First-principles data

3C-silicon carbide, molybdenum at the silicon position, neutral defect with 2 unpaired electrons, concentration 1 × 10²⁰ cm⁻³
functional: HSE06 (partly with r²SCAN force constants) + T-matrix and Boltzmann transport
remark: the same calculation in r2SCAN missed its lab check; leaves out scattering by the defect's spin or reorientation; may not be converged in the phonon mesh; from a small supercell, whose images affect the defect strongly
κL reduction at 300 K: 59 %
excess thermal resistivity at 300 K: 2.6 m K/kW

one Pt atom on a free-standing 1H-MoSe2 sheet missing one complete MoSe_6 trigonal prism, adatom at its adsorption site, supercell with 74 sheet atoms
functional: HSE06+rVV10 on r²SCAN+rVV10 geometries
absolute HOMO level on the vacuum scale, atom side: -5.66 eV
LUMO energy relative to the vacuum level on the atom's side: -5.01 eV

gaseous HfPhCl3, name: trichloro(phenyl)hafnium
functional: r²SCAN-D4//ωB97X-D3(BJ)
remark: not checked against measurements
vertical IP: 9.27 eV
adiabatic ionization energy: 8.74 eV
vertical electron affinity EA_v: 0.83 eV
adiabatic EA: 0.96 eV
vertical detachment energy of the anion: 1.85 eV

the gas-phase reaction AlH2(CH3O) → AlH3 + HCHO
functional: optB88-vdW//PBE0-D3(BJ)
remark: the same calculation in ωB97M-V missed its lab check on main-group barriers; the saddle lies below the separated products
activation enthalpy at 298 K (one step): 169.3 kJ/mol

monoclinic zirconia, fourfold-coordinated O site
functional: DFT (PBEsol)
interatomic distance r(O–Zr) to the 4th closest Zr atom: 2.25 Å
O–Zr stretching force constant for the 4th nearest Zr atom: 0.0 eV/Å²
nearest-neighbour oxygen–oxygen separation: 2.54 Å
O–O stretching force constant for the nearest O neighbor: 4.3 eV/Å²
interatomic distance between O and its 2nd nearest O neighbour: 2.58 Å
O–O stretching force constant for the 2nd nearest O neighbor: 3.8 eV/Å²

the reaction cyclo[CH(O)CH2CH2CHCHCH2CH2CH]* → cod* + O* on Ir(111), cod: 1,5-cyclooctadiene
functional: RPBE//rev-vdW-DF2
remark: not checked against measurements
reaction energy at infinite separation of the adsorbed species: -0.31 eV

Si(110), with one H on each top Si atom, after replacing 9.6 H per nm² by F, 1.25 nm² cell
functional: r²SCAN+rVV10
remark: from a provisional projection
⟨ICOHP⟩ of F–Si bonds, added F bound to 1 Si: -8.11 eV
mean fluorine–silicon bond order (ICOBI) for added fluorine bound to 1 Si: 0.66

amorphous HfO2 surface with an OH density of 6.7 nm⁻², dichlorobis(cyclopentadienyl)hafnium adsorbed on a full inhibitor layer of (dimethylamino)trimethylsilane (bound by SiMe3(NMe2) + H* → SiC3H9* + C2H7N; 2.5 per nm²), supercell area of 1.19 nm²
functional: transition-state theory on rev-vdW-DF2//r²SCAN+rVV10
remark: not checked against measurements; one patch of a glass that a learned potential made; with estimated vibrations
Arrhenius Ea for molecular desorption at 250 °C: 0.55 eV
log10 of the molecular desorption rate constant in s⁻¹ at 150 °C: 11.1
log10 of the molecular desorption rate constant in s⁻¹ at 250 °C: 12.3